DFT results

When MnSbSe2Br in Pnma is calculated with r²SCAN+rVV10 (remark: not the ground state), the magnetic moment per atom is 1.00 μB/atom. We ran HSE06 on a neutral Ti vacancy (next to 2 Ge, 3 Si and 10 Ti) in Ti10Ge3Si3 in Amm2 (32-atom cell, from the pure elements) (remark: doubtful: it includes the strain energy of another functional's geometry) and found that its formation energy E_f is 3.71 eV.